Computed values

SrScSb in P4/nmm by PET-OMat-S (machine-learned potential) → heat of formation -0.77 eV/atom
Pt₃Au₂ in P-3m1, neutral carbon interstitial, 35-atom cell by PBEsol → density of states within about 0.4 eV of the Fermi energy 0.783 states/eV per atom
Y₄SiPTe₂ in P2/m by TM → heat of formation -1.44 eV/atom
K3RbGe2I8 in Amm2 by PBEsol (remark: doubtful: it relaxed to a cell whose proportions differ from the given one's by over 8%) → mean atomic volume 42.3 Å³ per atom
Sc₂Cu₂Sn in Cmmm, (110) surface plane, 11.9 Å film by rMS-RPBEl → work function φ 3.17 eV
ordered Zr₀.₅Ti₀.₅As in P-3m1, (11-20) surface plane, 9.2 Å film by LDA → work function φ 4.26 eV
TiV₂C₂ in Immm, (010) surface plane, 4.0 Å film by PBEsol → density of states within about 0.2 eV of the Fermi energy 0.831 states/eV per atom
RuPt2CuAl8 in P422, neutral Ru-on-Pt antisite (next to 8 Al and 2 Cu), 24-atom cell by HSE06 → density of states within about 0.4 eV of the Fermi energy 0.334 states/eV per atom
HfSHBr, substitutional niobium on the hafnium site in a sheet, 1 in 9 by LDA → total magnetic moment per cell 1 μ_B, maximum site-projected spin moment 0.558 μ_B
Mo₂CoNiSi₂ in R3m, (11-20) surface plane, 5.8 Å film by HSE06 (remark: doubtful: it includes the strain energy of another functional's geometry) → surface energy γ 2.04 J m-2
Sc4WRu5 in P4/mmm, (110) surface, 4.4 Å film by r2SCAN → average nearest-neighbor distance 2.552 angstrom, slab thickness between the outermost nuclei 2.537 angstrom, shortest nearest-neighbor distance 2.403 angstrom
MgGa₂SnN₄ in Pm, substitutional carbon on the nitrogen site (next to 3 Ga and 1 Mg), 1 in 16 by PBEsol → total magnetic moment per cell 1 μ_B, maximum site-projected spin moment 0.450 μ_B
LaIr3Zn2 in P6/mmm, neutral Ir vacancy, 36-atom cell by HISS → density of states within about 0.4 eV of the Fermi energy 0.422 states/eV per atom
Rb₂Ag₂ZrS₂Se₂ in C2 by PBEsol → calculated largest spacing between adjacent energy levels near the Fermi level 1.755 eV, calculated energy gap between occupied and unoccupied states 1.755 eV
Hf₂Pt₉Bi in P4/mmm, neutral missing platinum atom (site 1 of 4), 24-atom cell, from the pure elements by r²SCAN+SOC (remark: doubtful: it includes the strain energy of another functional's geometry) → formation enthalpy 0.18 eV
InAu₂Sb in R-3m, (11-20) surface plane, 10.4 Å film by HISS (remark: doubtful: the cell's symmetry or starting geometry may have kept it from a lower structure) → work function φ 4.62 eV